Q: What does a mean-field microkinetic model on rev-vdW-DF2 (worse than guessing on published processes) give for ABC-type thermal ALD of W on W(110) (A = W(CO)6, B = O3, C = H2) (doses: 10 Pa for 2 s then 100 Pa for 10 s then 100 Pa for 10 s, with 5 s purges) (remark: this model missed its lab check; the model has no sink for the precursor's carbon, so any that stays limits growth; saturation is unsure, as dense layers rebuild the surface; self-limited growth, with solid W17O47 favoured)?
A: The net W loading per cycle at T = 200 °C is 1.9 atoms/nm² and the net W loading per cycle at T = 300 °C is 1.4 atoms/nm².